{"formula": "InGaZnO4 quenched into the amorphous state at 3 K ps⁻¹", "case": "O atom (bonded to 2 Ga and 2 Zn; 2.68 Å from the defect) at an O vacancy holding one H (charge +1; as H on metal; the missing O was bonded to 1 In and 2 Ga; nearest metals Ga at 1.5 Å, Ga at 2.0 Å, In at 2.5 Å, In at 3.2 Å and Ga at 3.6 Å)", "xc": "HSE06 on r2SCAN geometries", "remark": "such values missed their lab check; a learned potential made the glass; includes a lasting rearrangement of the glass", "NQCC C_Q for ¹⁷O [MHz]": -2.67}